Computed values

Within DFT-r2SCAN, Al$_{2}$RuRe$_{8}$Si$_{3}$ [P4mm] is found to have a formation energy of -0.34 eV/atom.

Within DFT-r2SCAN, ZnAu$_{2}$ [I4/mmm] is found to have a formation energy of -0.17 eV/atom.

MgLi$_{2}$Si [R$\bar{3}$m] was studied in DFT-r2SCAN, where its formation energy equals -0.25 eV/atom.

Within DFT-r2SCAN, PdLi$_{2}$Ge [Fm$\bar{3}$m] is found to have a formation energy of -0.38 eV/atom.